First-principles data

r2SCAN meta-GGA run on Sr2Pd4Ge3P (P-4m2) finished: electronic density of states at the Fermi level N(EF) = 0.41 per eV per atom
r2SCAN meta-GGA run on PuPt3 (Pm-3m) finished: electronic density of states at the Fermi level N(EF) = 1.11 per eV per atom
r2SCAN meta-GGA run on ErPdPb (P-62m) finished: electronic density of states at the Fermi level N(EF) = 0.29 per eV per atom
r2SCAN meta-GGA run on ScCoPtAl (F-43m) finished: electronic density of states at the Fermi level N(EF) = 0.28 per eV per atom
r2SCAN meta-GGA run on La2Ni (C2/m) finished: electronic density of states at the Fermi level N(EF) = 0.91 per eV per atom
r2SCAN meta-GGA run on BaPtSn3 (I4mm) finished: electronic density of states at the Fermi level N(EF) = 0.34 per eV per atom
r2SCAN meta-GGA run on CrMn3Ge (Cm) finished: electronic density of states at the Fermi level N(EF) = 0.66 per eV per atom
r2SCAN+rVV10 run on SnGe5Te7 (Cmc21) finished: electronic density of states at the Fermi level N(EF) = 0.53 per eV per atom
r2SCAN meta-GGA run on CrTi3Te6 (R-3) finished: electronic density of states at the Fermi level N(EF) = 0.57 per eV per atom
r2SCAN meta-GGA run on YRuZn (Imma) finished: electronic density of states at the Fermi level N(EF) = 0.62 per eV per atom
r2SCAN meta-GGA run on Ag2AlS3 (Imm2) finished: electronic density of states at the Fermi level N(EF) = 0.48 per eV per atom
r2SCAN+U run on CaCr3(BO3)4 (R32) finished: electronic density of states at the Fermi level N(EF) = 0.26 per eV per atom
r2SCAN meta-GGA run on CrMnIr6 (P-6m2) finished: electronic density of states at the Fermi level N(EF) = 0.73 per eV per atom
r2SCAN meta-GGA run on TaCo2Cu (P4/mmm) finished: electronic density of states at the Fermi level N(EF) = 0.12 per eV per atom
r2SCAN meta-GGA run on Sc2MgIr (P4/mmm) finished: electronic density of states at the Fermi level N(EF) = 0.64 per eV per atom
r2SCAN meta-GGA run on titanium phosphide (P63/mmc) finished: electronic density of states at the Fermi level N(EF) = 0.74 per eV per atom
r2SCAN meta-GGA run on NbB3 (C2/c) finished: electronic density of states at the Fermi level N(EF) = 0.21 per eV per atom
r2SCAN meta-GGA run on CaAgAuIn (F-43m) finished: electronic density of states at the Fermi level N(EF) = 0.38 per eV per atom
r2SCAN+rVV10 run on orthorhombic copper monotelluride finished: electronic density of states at the Fermi level N(EF) = 0.35 per eV per atom
r2SCAN meta-GGA run on Ce5Si4 (P41212) finished: electronic density of states at the Fermi level N(EF) = 1.30 per eV per atom
r2SCAN meta-GGA run on CeFeSi (P4/nmm) finished: electronic density of states at the Fermi level N(EF) = 0.92 per eV per atom
r2SCAN meta-GGA run on La5CoSn2 (Pbam) finished: electronic density of states at the Fermi level N(EF) = 0.45 per eV per atom
r2SCAN meta-GGA run on Zr4Co3Ni (Pmm2) finished: electronic density of states at the Fermi level N(EF) = 0.77 per eV per atom
r2SCAN meta-GGA run on YRh2Zn (P4/mmm) finished: electronic density of states at the Fermi level N(EF) = 0.38 per eV per atom